Simulation summary

crystal & symmetry & system & theory & mean atomic volume [Å3/atom] \\
\hline
Y3InN4 & C2/m & C2/m order with 42% unlike pairs & MACE-MPA-0+D3(BJ) (machine-learned potential) & 14.0 \\